First-principles data

When a single Rh atom adsorbed on Mo(100) is calculated with PBEsol, the shortest distance to an Mo atom at the transition state of the lowest-barrier hop is 2.36 angstrom, the vertical distance above the clean surface's outermost atom at the saddle of the minimum-barrier hop is 1.89 angstrom, the Bader charge at the transition state for the most favourable hop is -0.57 e and the absolute Hirshfeld spin moment of the adatom at the saddle point of the easiest hop is 0.00 μB.